DFT results

* Al2SiO5 glass, reaction Si-O + HCl → Si-Cl + H-O of one molecule with one Si-O bond, in the product state for a representative 1.59 Å Si–O bond, attacked Si coordinated by 4 O, leaving O by 1 Si and 1 Al at 143° to the bond: r²SCAN+rVV10 (remark: a learned potential made the glass; the molecule splits at another bond first) Bader charge of the attacked Si 3.19 e, Bader charge of the leaving O -1.42 e, Bader charge of the molecule's Cl -0.74 e, Bader charge of the transferred H 0.61 e